Calculated properties

Formula; Symmetry; System; Method; Remark; Nearest-neighbor La-S distance (charge state +3) [Å]; off-center displacement of La (charge state +3) [Å]; Nearest-neighbor La-S distance (charge state -1) [Å]; off-center displacement of La (charge state -1) [Å]
1T-HfS2; P-3m1; La-for-Hf substitution (La_Hf); DD-RSH-CAM; this charge state isn't settled; 2.68; 2.42; 2.69; 0.62